First-principles data

unimolecular rate theory on r2SCAN-D4//PBE0-D3(BJ) gives gaseous CH3CH2NCH2 (10 Pa partial pressure, N2 buffer gas at 100 Pa) (remark: the same calculation in ωB97M-V missed its lab check on main-group rates; faster routes may be missing) a log10(k_max / s⁻¹) for total one-step unimolecular decomposition at 100 °C, with k_max an upper bound of -18.8, a log10(k_max / s⁻¹) for total one-step unimolecular decomposition at 200 °C, with k_max an upper bound of -11.1, a log10(k_max / s⁻¹) for total one-step unimolecular decomposition at 300 °C, with k_max an upper bound of -6.3, a log10(k_max / s⁻¹) for total one-step unimolecular decomposition at 400 °C, with k_max an upper bound of -3.0 and a lower-limit temperature for total one-step unimolecular decomposition at 0.01 s⁻¹ of 440 °C.
unimolecular rate theory on ωB97M-V//PBE0-D3(BJ) gives gaseous RhCl(PF3)2 (10 Pa partial pressure, N2 buffer gas at 100 Pa) (remark: this method missed its lab check on main-group rates; faster routes may be missing) a log10(k_max / s⁻¹) for total one-step unimolecular decomposition at 100 °C, with k_max an upper bound of -9.3, a log10(k_max / s⁻¹) for total one-step unimolecular decomposition at 200 °C, with k_max an upper bound of -3.0 and a log10(k_max / s⁻¹) for total one-step unimolecular decomposition at 300 °C, with k_max an upper bound of 1.0.
unimolecular rate theory on CCSD(T)//PBE0-D3(BJ) gives gaseous cyclo[C(CO)CHCHCHCH] (10 Pa in 100 Pa of N2) (remark: the same calculation in ωB97M-V missed its lab check on main-group rates; faster routes may be missing; the fastest channel needs a change of spin, so may be far slower) a log10(k_max / s⁻¹) for total one-step unimolecular decomposition at 100 °C, with k_max an upper bound of -22.0, a log10(k_max / s⁻¹) for total one-step unimolecular decomposition at 200 °C, with k_max an upper bound of -13.5, a log10(k_max / s⁻¹) for total one-step unimolecular decomposition at 300 °C, with k_max an upper bound of -7.9, a log10(k_max / s⁻¹) for total one-step unimolecular decomposition at 400 °C, with k_max an upper bound of -4.0 and a lower-limit temperature for total one-step unimolecular decomposition at 0.01 s⁻¹ of 470 °C.
unimolecular rate theory on PBE0-D3(BJ) predicts that gaseous HfI3 (10 Pa partial pressure, N2 buffer gas at 100 Pa) (remark: the same calculation in ωB97M-V missed its lab check on main-group rates) has a log10(k_max / s⁻¹) for total one-step unimolecular decomposition at 100 °C, with k_max an upper bound of -35.4, a log10(k_max / s⁻¹) for total one-step unimolecular decomposition at 200 °C, with k_max an upper bound of -25.3, a log10(k_max / s⁻¹) for total one-step unimolecular decomposition at 300 °C, with k_max an upper bound of -18.8 and a log10(k_max / s⁻¹) for total one-step unimolecular decomposition at 400 °C, with k_max an upper bound of -14.2.